lanthanum copper oxysulfide (space group P4/nmm, no. 129), Cu vacancy by r2SCAN with HSE06 band edges -> transition level above valence band (0/-1) 0.04 eV, transition level below conduction band (0/-1) 2.85 eV
AgAl₂CuO₄ (space group P6̄m2, no. 187), Cu-on-Al antisite by DFT-HSE06 (remark: further charges may be stable) -> transition level above valence band (0/-1) 0.48 eV, transition level below conduction band (0/-1) 1.86 eV
enargite-type copper thiophosphate, Er substituting for Cu, Wyckoff position 2a (0, 0.15, 0) by DFT-HSE06 (remark: 4f levels left out) -> transition level above valence band (+2/+1) 1.25 eV, transition level below conduction band (+2/+1) 0.99 eV, transition level above valence band (+1/0) 1.36 eV, transition level below conduction band (+1/0) 0.88 eV, transition level above valence band (0/-2) 1.68 eV, transition level below conduction band (0/-2) 0.56 eV
Sb2AsS2 (space group C2/m), Br on S's site, site 4i at 0.2 0 0.74 by DFT-HSE06 (remark: further charges may be stable) -> transition level above valence band (+1/0) 0.64 eV, transition level below conduction band (+1/0) 0.00 eV
KSi2P3 (space group C2/c), interstitial P by r2SCAN with HSE06 band edges -> transition level above valence band (+1/0) 1.48 eV, transition level below conduction band (+1/0) 0.20 eV, transition level above valence band (0/-1) 1.57 eV, transition level below conduction band (0/-1) 0.11 eV
rhombohedral BaTiO3 (space group R3m), La on Ti's site by DD-RSH-CAM (remark: further charges may be stable) -> transition level above valence band (0/-1) 1.32 eV, transition level below conduction band (0/-1) 3.91 eV
sodium metaphosphate (space group P1̄, no. 2), native Na interstitial by DD-RSH-CAM (remark: further charges may be stable) -> transition level above valence band (+1/0) 9.12 eV, transition level below conduction band (+1/0) 1.31 eV
ordered Cd₀.₂₅Zn₀.₇₅Se (space group P4̄m2, no. 115), Se-on-Zn antisite, Wyckoff position 1d (0, 0, 0.5) by DFT-HSE06 (remark: further charges may be stable) -> transition level above valence band (+2/+1) 0.15 eV, transition level below conduction band (+2/+1) 1.96 eV, transition level above valence band (+1/0) 0.58 eV, transition level below conduction band (+1/0) 1.53 eV, transition level above valence band (0/-2) 1.82 eV, transition level below conduction band (0/-2) 0.29 eV
B₂Ca₃N₄ (space group Pnnm, no. 58), Si substituting for B, 8h position, fractional coordinates 0.24, 0.0, 0.26 by r2SCAN with HSE06 band edges (remark: further charges may be stable) -> transition level above valence band (+1/-1) 2.34 eV, transition level below conduction band (+1/-1) 1.23 eV
AgCdInS₃ (space group Cm, no. 8), Sn substituting for In by DFT-HSE06 (remark: further charges may be stable) -> transition level above valence band (+1/0) 1.23 eV, transition level below conduction band (+1/0) 0.02 eV
alpha-alumina (space group R3̄c, no. 167), vacancy–Cl defect pair (V_O–Cl_O) by DFT-r2SCAN (remark: the host may rearrange around Cl_O–v_O(-1)) -> transition level above valence band (0/-1) 6.39 eV
Ca4Ta2O9 (space group P21/c), N on O's site, site 4e at 0.48 0.21 0.22 by r2SCAN with HSE06 band edges (remark: further charges may be stable) -> transition level above valence band (0/-1) 2.21 eV, transition level below conduction band (0/-1) 3.37 eV